Calculated properties

With PBEsol, we obtain for Ba3O9SrTa2 (P-3m1, no. 164) ((0001) in-plane biaxial strain of +2%, no out-of-plane cell relaxation) a wavenumber of the lowest-lying optical phonon at the Brillouin zone centre (negative if imaginary) of -99.61 cm⁻¹, an average ε_∞ of 4.381, a long-wavelength index of refraction (isotropic average) of 2.093 and a birefringence Δn (n_e − n_o) of -0.091. With AM05, we obtain for Bi2Sc3Se (Immm, no. 71) an enthalpy of formation of -1.00 eV/atom. Calculations on FeV (Pm-3m, no. 221) ((001) biaxial strain, ε = -3%) with PBEsol (remark: doubtful) yield a strain energy of 12.84 meV per atom. With TPSS, we obtain for BaSe6Ta2 (P-31m, no. 162) a m_e* of 0.66 m_e. Calculations on AlYSn2 (I4/mmm) with r2SCAN+D3(BJ)+SOC yield a mean atomic volume of 23.1 Å^3/atom. With PET-OMAD-S (machine-learned potential), we obtain for CaO3Sr2 (P-3m1, no. 164) (remark: without LO-TO splitting) a highest optical phonon frequency at Γ of 458 cm⁻¹. With PBEsol, we obtain for Ba2GaAl (R3m) an enthalpy of formation of -0.31 eV/atom. Calculations on Cd2HgSSe3Zn (Pmm2, no. 25) with Stillinger-Weber (force field) yield a mean atomic volume of 25.7 Å^3/atom.